Simulation summary

Task: estimate the vdW-DF-cx result for V3Cu4 intermetallic (P6/mmm).
Answer: E_form 0.23 eV/atom